r2SCAN run on niobium arsenide (No. 109), freestanding 1.13-nm-thick (112)-oriented thin film, asymmetric slab of 10 atomic layers, ordered F adlayer (3.2 atoms/nm²) on the Nb-terminated top surface (remark: not checked against measurements; magnetic here, unlike the bulk, perhaps spuriously) finished: adsorption energy per F atom (against ½ F2, negative if bound, without zero-point energy) = -4.85 eV